First-principles data

When a neutral Fe vacancy (site 2 of 6) in MnFe14Co (Cmmm) (32-atom cell) is calculated with r2SCAN, the density of states within about 0.4 eV of the Fermi level is 0.724 states/eV per atom, the spin polarisation near the Fermi level is -57.76 %, the net spin moment of the cell is 82.62 μB and the largest spin moment on one atom is 3.383 μB.
We ran r2SCAN on Ba2AuZn3 (Fmmm) and found that its density of states within about 0.4 eV of the Fermi level is 0.701 states/eV per atom.
We ran HSE06 on cubic MgSc3S (No. 221) and found that its density of states within about 0.4 eV of the Fermi level is 0.579 states/eV per atom.
When a neutral vacant F site (Va_{F}) (5-fold site) in tetragonal Cs2ZnF5 (No. 123) (32-atom host supercell) is calculated with TASK, the density of states within about 0.4 eV of the Fermi level is 0.464 states/eV per atom.
When rhombohedral Nb6Zn7 (No. 166) is calculated with OFR2, the density of states within about 0.4 eV of the Fermi level is 0.658 states/eV per atom.
We ran r2SCAN+rVV10 on neutral interstitial O (O_{i}) in tetragonal ZrPd14Au (No. 123) (32-atom host supercell) and found that its density of states within about 0.4 eV of the Fermi level is 1.065 states/eV per atom.
We ran PBEsol on trigonal Hf3NbMn8 (No. 156) and found that its density of states within about 0.4 eV of the Fermi level is 1.303 states/eV per atom, its spin polarisation near the Fermi level is 8.73 % and its largest spin moment on one atom is 0.710 μB.
When a neutral vacant Si site (Va_{Si}) (site 3 of 3) in trigonal NbWSi3C5 (No. 156) (40-atom host supercell) is calculated with HSEsol, the density of states within about 0.4 eV of the Fermi level is 0.250 states/eV per atom.
When Br substituting for Se in W3VS7Se (P3m1) (1 in 4) is calculated with r2SCAN+D3(BJ), the density of states within about 0.4 eV of the Fermi level is 0.168 states/eV per atom, the spin polarisation near the Fermi level is -38.57 %, the net spin moment of the cell is 3.234 μB and the largest spin moment on one atom is 0.791 μB.
When a Mo-for-Cr substitution (Mo_{Cr}) in MoSi2-type Cr2Al (5.56% Mo-doped) is calculated with LDA, the density of states within about 0.4 eV of the Fermi level is 0.788 states/eV per atom.
When trigonal CoAuSn2 (No. 164) is calculated with r2SCAN+rVV10, the density of states within about 0.4 eV of the Fermi level is 0.554 states/eV per atom.
When Pb substituting for Sn in Zr5Sn3P (P63/mcm) (1 in 12) is calculated with LDA, the density of states within about 0.4 eV of the Fermi level is 0.538 states/eV per atom.
When a Hf-for-Zr substitution (Hf_{Zr}) in orthorhombic ZrCuAl (No. 74) (25% Hf-doped) is calculated with PBEsol, the density of states within about 0.4 eV of the Fermi level is 0.932 states/eV per atom.
We ran HISS on a neutral W-on-Nb antisite (site 4 of 6) in Nb14WRh (Cmmm) (32-atom cell) and found that its density of states within about 0.4 eV of the Fermi level is 0.854 states/eV per atom.
We ran BEEF-vdW on Mn substituting for Ni in NiAu3 (C2/m) (1 in 8) and found that its density of states within about 0.4 eV of the Fermi level is 0.650 states/eV per atom, its spin polarisation near the Fermi level is -3.68 %, its net spin moment of the cell is 4.274 μB and its largest spin moment on one atom is 4.058 μB.
When a neutral vacant Ti site (Va_{Ti}) (site 1 of 3) in orthorhombic Zr2Ti3NbN6 (No. 25) (48-atom host supercell) is calculated with PBEsol, the density of states within about 0.4 eV of the Fermi level is 0.388 states/eV per atom.